gaseous MoO(OH)2, name: dihydroxooxomolybdenum; B2GP-PLYP-D3(BJ)//ωB97X-D3(BJ) (remark: not checked against measurements; a ground state's spin is unsure); vertical IE: 8.34 eV; adiabatic ionization potential: 7.76 eV; vertical electron affinity: 0.98 eV; AEA: 1.26 eV